Simulation summary

[r2SCAN] ordered Na0.25Li0.75H (space group Pm-3m, no. 221): volume = 10 Å³/atom
[PBEsol] AlB2-type MgB2 (space group P6/mmm, no. 191): formation energy = -0.1 eV/atom; vs measured: formation enthalpy -0.192 eV/atom (298 K)
[PBEsol] In2AuPt5 (space group I4/mmm, no. 139): elastic constant C44 = 87.11 GPa, Poisson's ratio (Hill average) = 0.354, longitudinal speed of sound in a polycrystal = 4.134 km/s, transverse speed of sound in a polycrystal = 1.965 km/s, elastic Debye temperature = 260.2 K
[r2SCAN] Ca2SnF8 (space group C2/m), +1.5% shear strain between [010] and [001] (remark: without LO-TO splitting): highest zone-center phonon frequency = 626 cm-1
[rVV10] VTiZrS6 (space group P3m1, no. 156), in the ZrTiSnS6 lattice (remark: without LO-TO splitting): highest zone-center phonon frequency = 335 cm-1
[HSE06] Rh4Cu (space group I4/m): density of states within about 0.4 eV of the Fermi level = 0.837 states/eV per atom, shear modulus (Hill average) = 126.2 GPa, Young's modulus (Hill average) = 324.6 GPa, elastic constant C11 = 394.1 GPa, elastic constant C12 = 177.3 GPa, elastic constant C13 = 191.8 GPa
[optB88-vdW] TaTl2SI5 (space group I4mm, no. 107): highest zone-centre vibration of the computed cell = 472.2 cm⁻¹
[PET-OMAD-S (machine-learned potential)] Ru3MoGe2 (space group P4/mmm, no. 123): formation energy = -0.2 eV/atom